At the r²SCAN level, Ti impurity at the Σ7 (321)[-111] symmetric tilt grain boundary of face-centered cubic Cu (one solute per 0.96 nm² of boundary area) (remark: only its sign was checked against measurements) shows a Δ(2γ_int) per solute atom in the Rice-Wang model, solute in the as-cleaved position (negative = embrittling) of 0.72 eV and a Δ(2γ_int), solute left at its as-cleaved site of 0.12 J m⁻².
According to GGA-PBEsol, palladium at the sigma-3 (110) CSL twist boundary of body-centred cubic Mo (one solute per 0.84 nm² of boundary area) (remark: only its sign in r2SCAN was checked against measurements) has a Δ(2γ_int) per solute atom in the Rice-Wang model, solute in the as-cleaved position (negative = embrittling) of -0.72 eV.
According to r²SCAN, the C-doped (10-13)[1-210] symmetric tilt GB in hcp Ru (one solute per 0.67 nm² of boundary area) (remark: only its sign was checked against measurements; the host has moments that may be an artifact) has a Rice-Wang change in work of separation per solute atom, solute at its most stable site on either fracture surface (negative if embrittling) of -0.37 eV and a Δ(2γ_int), solute at its most stable site on either fracture surface of -0.09 J m⁻².